Simulation summary

Task: estimate the v2-sregTM result for the (001) surface of CaMg4Au2 (P42/mnm) (6.7 Å film).
Answer: electron work function 3.58 eV

Task: estimate the vdW-DF-cx result for a Pb-on-Sb substitution in a sheet of GeSbTe3 (1 in 8).
Answer: electron work function 5.05 eV

Task: estimate the DFT (PBEsol) result for a (11-20) surface slab of TiTaZnC (titanium tantalum zinc carbide) (about 9 Å thick (on the ordered crystal's own axes), with Al for the outermost Ti).
Answer: electron work function 4.08 eV

Task: estimate the DFT (r2SCAN) result for the (110) surface of Hf2ZnIn (P4/mmm) (6.4 Å film).
Answer: electron work function 3.89 eV

Task: estimate the DFT (r2SCAN) result for a (11-20)-oriented surface of trigonal Au3In4Bi3 intermetallic (P3m1, no. 156) (4.4 Å film).
Answer: electron work function 4.10 eV

Q: What does vdW-DF3-opt2 give for a (110)-oriented surface of orthorhombic Ta3MoSi2 (tantalum molybdenum silicide) (Fmm2, no. 42) (8.7 Å film)?
A: The electron work function is 4.28 eV.

Task: estimate the DFT (r2SCAN) result for the (010) surface of CoPt6Ni5 (Cmmm) (5.7 Å film).
Answer: electron work function 5.23 eV

Task: estimate the DFT (r2SCAN) result for a (100)-oriented surface of tetragonal La2Pt2In intermetallic (P4/mbm, no. 127) (7.8 Å film).
Answer: electron work function 2.60 eV

Q: What does hybrid DFT (HSE06) give for the (010) surface of VWMo2Si8 (Cmm2) (3.9 Å film)?
A: The electron work function is 4.46 eV.

Task: estimate the WC result for a (001) surface slab of ZrTiSn intermetallic (about 8 Å thick (on the ordered crystal's own axes), with Si for the outermost Sn).
Answer: electron work function 3.13 eV

Q: What does DFT (LDA) give for a Nb-on-Zr substitution (next to 6 S) in a sheet of Hf3Zr2S8Te2 (1 in 4)?
A: The electron work function is 5.38 eV.

Q: What does DFT (r2SCAN) give for a (111)-oriented surface of cubic Sc6In2N (scandium indium nitride) (Fm-3m, no. 225) (10.3 Å film)?
A: The electron work function is 3.90 eV.

Task: estimate the DFT (r2SCAN) result for a (100)-oriented surface of orthorhombic ScIrGa intermetallic (Pnma, no. 62) (6.3 Å film).
Answer: electron work function 3.15 eV

Q: What does HSE12 give for a (101)-oriented surface of tetragonal V2Sn intermetallic (I4/mmm, no. 139) (6.1 Å film)?
A: The electron work function is 3.52 eV.

Task: estimate the DFT (r2SCAN) result for a (001)-oriented surface of monoclinic La2PdIn2 intermetallic (C2/m, no. 12) (11.3 Å film).
Answer: electron work function 3.69 eV

Task: estimate the AM05 result for a (10-10)-oriented surface of trigonal Mg4Pd2Ag3 intermetallic (P-3m1, no. 164) (15.6 Å film).
Answer: electron work function 3.69 eV

Q: What does DFT (PBEsol) give for a (100)-oriented surface of β-molybdenum digermanide (6.6 Å film)?
A: The electron work function is 4.67 eV.

Task: estimate the DFT (LDA) result for an ultrathin sheet of trigonal HfNbSnS6 (hafnium niobium tin sulfide) (P312, no. 149) (1 layer).
Answer: electron work function 6.21 eV

Task: estimate the BLYP result for a (100)-oriented surface of orthorhombic Zr3CP (Cmcm, no. 63) (6.9 Å film).
Answer: electron work function 2.45 eV

Q: What does DFT (PBEsol) give for a (100) surface slab of Pt4Ni4Ga intermetallic (about 8 Å thick (on the ordered crystal's own axes))?
A: The electron work function is 4.94 eV.

Q: What does DFT (PBEsol) give for a (10-10)-oriented surface of hexagonal NbCoP (niobium cobalt phosphide) (P-62m, no. 189) (5.2 Å film)?
A: The electron work function is 3.96 eV.

Task: estimate the DFT (PBEsol) result for a (110)-oriented surface of tetragonal Fe3Co3Pt2Ni2 intermetallic (P4mm, no. 99) (3.9 Å film).
Answer: electron work function 5.17 eV

Task: estimate the N12 result for a (10-10)-oriented surface of trigonal La3ZnIn2 intermetallic (P-3m1, no. 164) (9.4 Å film).
Answer: electron work function 2.77 eV

Task: estimate the mBEEF result for a (110) surface slab of Sc2PtPd intermetallic (about 9 Å thick, with Ru for the outermost Pd).
Answer: electron work function 4.00 eV